| Formula | Symmetry | System | Method | Remark | Result |
|---|---|---|---|---|---|
| Pd5AuIn6 | P2/m, No. 10 | - | DFT (PBEsol) | - | density of states within about 0.4 eV of the Fermi level 0.334 states/eV per atom |
| MgScGa | P31m | - | r2SCAN meta-GGA | - | density of states within about 0.4 eV of the Fermi level 0.368 states/eV per atom |
| Fe3Al2Si | P63/mmc, No. 194 | - | r2SCAN meta-GGA | - | density of states within about 0.4 eV of the Fermi level 0.425 states/eV per atom; spin polarisation near the Fermi level -18.40 %; largest spin moment on one atom 1.971 μB |
| Sc4IrAl3 | Pmmm, No. 47 | neutral scandium antisite on the iridium site, 32-atom host supercell | DFT (PBEsol) | - | density of states within about 0.4 eV of the Fermi level 0.626 states/eV per atom |
| YPo | Fm-3m, No. 225 | - | r2SCAN+SOC | - | density of states within about 0.4 eV of the Fermi level 0.679 states/eV per atom |
| nickel cobaltite | Imma, No. 74 | manganese on the cobalt site (6-fold site), 1 in every 8 substituted | HSE06 hybrid DFT | doubtful: the run may have ended in a false, metastable or unconverged electronic or spin state | density of states within about 0.4 eV of the Fermi level 0.103 states/eV per atom; spin polarisation near the Fermi level 99.96 % |
| molybdenum mononitride | P3m1, No. 156 | germanium on the molybdenum site, 1 in every 18 substituted | OFR2 | - | density of states within about 0.4 eV of the Fermi level 0.520 states/eV per atom |
| Ag2Cu3Al8 | Cmmm, No. 65 | neutral aluminum-site vacancy (11-fold site), 26-atom host supercell | DFT-LDA | - | density of states within about 0.4 eV of the Fermi level 0.279 states/eV per atom |
| C15 CaRh2 | - | tantalum on the calcium site, 1 in every 8 substituted | DFT (PBEsol) | - | density of states within about 0.4 eV of the Fermi level 0.852 states/eV per atom |
| Rh2NiGa3 | P4/mmm, No. 123 | aluminum on the gallium site (14-fold site), 1 in every 12 substituted | DFT (PBEsol) | - | density of states within about 0.4 eV of the Fermi level 0.454 states/eV per atom |
| 1T-niobium diselenide | - | - | optB88-vdW | - | density of states within about 0.4 eV of the Fermi level 0.564 states/eV per atom |
| Hf3C2Si | P63/mmc, No. 194 | germanium on the silicon site, 12.5% Ge-doped | vdW-DF3-opt2 | - | density of states within about 0.4 eV of the Fermi level 0.271 states/eV per atom |
| La6ZrO12 | R-3 | neutral La interstitial, 38-atom cell | HSE06 hybrid DFT | - | density of states within about 0.4 eV of the Fermi level 0.626 states/eV per atom |
| NbMo3S8 | - | neutral molybdenum-site vacancy (site 3 of 3) in a sheet, 36-atom host supercell | r2SCAN meta-GGA | - | density of states within about 0.4 eV of the Fermi level 0.374 states/eV per atom |
| CoPt4Ni3Si8 | Pm, No. 6 | zinc on the platinum site (site 1 of 4), 1 in every 8 substituted | r2SCAN-L | - | density of states within about 0.4 eV of the Fermi level 0.286 states/eV per atom |
| fluorite-type PtIn2 | - | gallium on the indium site, 3.85% Ga-doped | r2SCAN meta-GGA | - | density of states within about 0.4 eV of the Fermi level 0.363 states/eV per atom |
| MgLaCu2Si2 | C2/m, No. 12 | silver on the copper site, 1 in every 8 substituted | HSE06 hybrid DFT | - | density of states within about 0.4 eV of the Fermi level 0.298 states/eV per atom |
| LaSc3Zn4 | P4/mmm, No. 123 | neutral lanthanum interstitial, 32-atom host supercell | HSE06 hybrid DFT | - | density of states within about 0.4 eV of the Fermi level 0.601 states/eV per atom |
| Ba2IrO4 | I4/mmm, No. 139 | tellurium on the iridium site, 1 in every 5 substituted | r2SCAN+SOC | - | density of states within about 0.4 eV of the Fermi level 0.361 states/eV per atom |
| Y3Ir2Pd | Cmmm | neutral Pd-on-Ir antisite, 24-atom cell | HSE03 | - | density of states within about 0.4 eV of the Fermi level 0.404 states/eV per atom |
| LaCo2BP | I4mm, No. 107 | neutral cobalt-site vacancy, 25-atom host supercell | r2SCAN+rVV10 | - | density of states within about 0.4 eV of the Fermi level 0.540 states/eV per atom |
| TaW3S7Se | Pm, No. 6 | - | rVV10 | - | density of states within about 0.4 eV of the Fermi level 0.290 states/eV per atom |
| palladium silicide | Fm-3m, No. 225 | arsenic on the silicon site, 1 in every 8 substituted | r2SCAN meta-GGA | - | density of states within about 0.4 eV of the Fermi level 0.475 states/eV per atom |
| Pt2NiCuAl6 | Cm, No. 8 | - | DFT (PBEsol) | - | density of states within about 0.4 eV of the Fermi level 0.209 states/eV per atom |